Simulation summary

Within r²SCAN+D3(BJ)-ATM, the rhombohedral Ag2Cu5 (11-20) surface in R-3m (6.7 Å slab) is found to have a surface energy of 1.53 J m⁻². the orthorhombic RhPt5 (100) surface in Cmmm (3.9 Å slab) was studied in PBEsol, where its surface energy equals 2.32 J m⁻². Within WC, the orthorhombic thallium(I) fluoride (010) surface in Pmmn (17.8 Å slab) (remark: doubtful: it includes the strain energy of another functional's geometry) is found to have a surface energy of 0.19 J m⁻². Within PET-OMAD-S (machine-learned potential), the (10-10) surface of Cd3S2Te in P63mc (7.4 Å film) is found to have a surface energy of 0.25 J m⁻². The (11-20) surface of SrMnF6 in R-3m (3.6 Å film) was studied in PBEsol, where its surface energy equals 0.21 J m⁻². Within r²SCAN+rVV10, the (100) surface of InAlPAs in Pmn21 (6.1 Å film) (remark: doubtful: it includes the strain energy of another functional's geometry) is found to have a surface energy of 0.95 J m⁻². Within r²SCAN, the (100) surface of NbW2Mo4 in Fmmm (7.9 Å film) is found to have a surface energy of 3.61 J m⁻². Within r²SCAN+rVV10, the orthorhombic BaCo2Ga5 (100) surface in Immm (6.1 Å slab) is found to have a surface energy of 1.28 J m⁻². the monoclinic Sc3AsTe (100) surface in P21/m (19.2 Å slab) was studied in r²SCAN+SOC, where its surface energy equals 0.99 J m⁻². the tetragonal Hf4NbC5 (100) surface in I4/m (14.5 Å slab) was studied in PET-OMat-S (machine-learned potential), where its surface energy equals 2.27 J m⁻². Within MS1, the tetragonal Nb2Mo3 (110) surface in P4/mmm (9.0 Å slab) (remark: doubtful: it includes the strain energy of another functional's geometry) is found to have a surface energy of 2.79 J m⁻². the orthorhombic Rb2Pt3S4 (110) surface in Fmmm (8.3 Å slab) was studied in SevenNet-0 (machine-learned potential), where its surface energy equals 0.50 J m⁻². Within MACE-MPA-0 (machine-learned potential), the (001) surface of Ga4SiO8 in C2/m (15.1 Å film) is found to have a surface energy of 1.20 J m⁻². Within r²SCAN+D3(BJ)+SOC, the trigonal ordered In0.5Al0.5P0.5Sb0.5 (11-20) surface in P3m1 (10.6 Å slab) (remark: doubtful: it includes the strain energy of another functional's geometry) is found to have a surface energy of 0.55 J m⁻². the trigonal TaNb2VC2 (11-20) surface in P3m1 (4.6 Å slab) was studied in MACE-MPA-0 (machine-learned potential), where its surface energy equals 2.88 J m⁻². the rhombohedral TaWMo4Al2 (11-20) surface in R-3m (11.1 Å slab) was studied in PBEsol, where its surface energy equals 2.51 J m⁻². the monoclinic FeBi2SnO6 (010) surface in P21/c (6.0 Å slab) was studied in PBEsol, where its surface energy equals 0.66 J m⁻². Within r²SCAN, the rhombohedral BaPd2Ge (11-20) surface in R-3m (6.5 Å slab) is found to have a surface energy of 0.86 J m⁻². The (101) surface of TiZn in P4/mmm (13.5 Å film) was studied in PBEsol, where its surface energy equals 1.97 J m⁻². the orthorhombic cadmium telluride (010) surface in Pbca (4.6 Å slab) was studied in MACE-MPA-0 (machine-learned potential), where its surface energy equals 0.10 J m⁻². Within PBEsol, the tetragonal La3ZnIn2 (110) surface in P4/mmm (8.0 Å slab) is found to have a surface energy of 0.90 J m⁻². the tetragonal FeRhPd (110) surface in P4/nmm (7.6 Å slab) was studied in HSE12 (remark: doubtful: it includes the strain energy of another functional's geometry), where its surface energy equals 1.78 J m⁻². The (11-20) surface of InAl3P2Sb2 in P3m1 (6.3 Å film) was studied in SevenNet-l3i5 (machine-learned potential), where its surface energy equals 0.52 J m⁻². Within r²SCAN+SOC, the monoclinic Ba2GeNAs (010) surface in P21/m (8.4 Å slab) (remark: doubtful: it includes the strain energy of another functional's geometry) is found to have a surface energy of 0.44 J m⁻². Within r²SCAN, the cubic HfRuCoAl (110) surface in F-43m (6.5 Å slab) is found to have a surface energy of 2.53 J m⁻². Within vdW-DF-C09, the tetragonal cadmium germanium nitride (110) surface in I-42d (6.9 Å slab) (remark: doubtful: it includes the strain energy of another functional's geometry) is found to have a surface energy of 1.86 J m⁻². Within PBEsol, the monoclinic RbHgSbSe3 (001) surface in P21/c (8.4 Å slab) is found to have a surface energy of 0.21 J m⁻². Within SevenNet-l3i5 (machine-learned potential), the tetragonal V4Fe4Ir5 (100) surface in I4/m (4.7 Å slab) is found to have a surface energy of 2.51 J m⁻². Within PET-OMat-S (machine-learned potential), the orthorhombic YB2C (010) surface in Pbam (10.2 Å slab) is found to have a surface energy of 2.78 J m⁻². Within r²SCAN+SOC, the hexagonal Y3CBi (10-10) surface in P63/mmc (17.5 Å slab) is found to have a surface energy of 0.53 J m⁻². the orthorhombic Pd5In2Ge (100) surface in Pbam (8.4 Å slab) was studied in HSE06 (remark: doubtful: it includes the strain energy of another functional's geometry), where its surface energy equals 1.02 J m⁻². Within r²SCAN, the trigonal InSiO3 (11-20) surface in P-31m (9.5 Å slab) is found to have a surface energy of 1.01 J m⁻².